crystal, theory, remark, activation barrier from the adsorbed reactant [eV]
cyclo[C(CC)CHCHC(CH)CHCH]* + * → cyclo[C(C)CHCHC(CC)CHCH]* + H* over Ru(0001), optB88-vdW//rev-vdW-DF2, the same calculation in rev-vdW-DF2 missed its lab check, 0.60
conversion of cyclic BBB to open-chain BBB (both adsorbed) on Mo(110), r2SCAN+rVV10//rev-vdW-DF2, the same calculation in rev-vdW-DF2 missed its lab check, 0.11